Calculated properties

Calculations on KInCl3 in R3 with evGW0@r2SCAN yield a computed smallest direct gap of 5.300 eV.
With r²SCAN, we obtain for Cu2SiSe3 in Cc (+2.25% biaxial strain in the (010) plane) a mean electron effective mass of 0.12 m_e.